DFT results

- tetragonal intermetallic Nb2AuAl (I4/mmm, tetragonal): DFT-HSE06 theoretical band-gap energy 0.00 eV
- trigonal Fe6BN2 (P-31m, trigonal), at 15 GPa: SOGGA theoretical band-gap energy 0.00 eV
- orthorhombic Mg8SeTe7 (Pmm2, orthorhombic): DFT (LDA) theoretical band-gap energy 2.02 eV
- urea phase IV (CH4N2O), at 0.5 GPa: HSE06+D3(BJ) (remark: doubtful: it relaxed to a cell whose proportions differ from the given one's by over 8%) theoretical band-gap energy 7.04 eV